Cd4Sb2S in I4/mmm by DFT (LDA) → calculated band gap E$_g$ 0.0 eV
CoNiAgSb$_4$ in C2/m, monoclinic by DFT-PBEsol → mean atomic volume 20 Å³/atom